DFT-r2SCAN run on Pb2ZrTiO6 (PZT 50/50) in R3m, rhombohedral, Zn_Zr center (remark: this charge state isn't settled) finished: distance between Zn and its nearest neighbor O in the -1 charge state = 2.03 Å, off-center distance of the Zn dopant, charge state -1 = 0.09 Å, distance between Zn and its nearest neighbor O in the -2 charge state = 1.99 Å, off-center distance of the Zn dopant, charge state -2 = 0.16 Å
DFT-HSE06 run on wurtzite BeO in P63mc, interstitial Zn (remark: the guest may have taken a host atom's site) finished: distance between Zn and its nearest neighbor O in the +2 charge state = 1.81 Å, distance between Zn and its nearest neighbor O in the +1 charge state = 1.85 Å, distance between Zn and its nearest neighbor O in the 0 charge state = 1.89 Å